Simulation summary

PET-OMat-S (machine-learned potential) run on In7GaP2As6 (Pmm2), neutral Ga-on-As antisite (site 2 of 4), 32-atom cell, from the pure elements finished: formation energy = 1.75 eV
OFR2 run on InGaB₂N₄ (I4̄2m), Va_B× defect, 32-atom supercell, referenced to the pure elements (remark: doubtful: it includes the strain energy of another functional's geometry) finished: formation energy = 5.90 eV
r2SCAN run on TaNbSi₃C₅ (P3m1), Ta_Nb× defect, 40-atom supercell, referenced to the pure elements finished: formation energy = -0.16 eV
SCAN run on Pb₂SnS₂Se (P1), Sn_Se× defect (next to 3 Pb and 3 Sn), 36-atom supercell, referenced to the pure elements (remark: doubtful: it includes the strain energy of another functional's geometry) finished: formation energy = 1.92 eV
SevenNet-0 (machine-learned potential) run on Ga3PSb2 (R3), neutral O interstitial, 24-atom cell, from the pure elements finished: formation energy = -1.70 eV
rVV10+SOC run on HfPd₅Zn (P4/mmm), Pdᵢ× defect, 28-atom supercell, referenced to the pure elements (remark: doubtful: it includes the strain energy of another functional's geometry) finished: formation energy = 0.55 eV
PET-OMat-S+D3(BJ) (machine-learned potential) run on MgHfNi₂Bi₂ (Fdd2), Va_Hf× defect, 24-atom supercell, referenced to the pure elements finished: formation energy = 2.42 eV
r2SCAN+D3(BJ) run on Sc₃Si₅ (P31m), Si_Sc× defect, scandium-rich, 24 atoms/cell finished: formation energy = 4.95 eV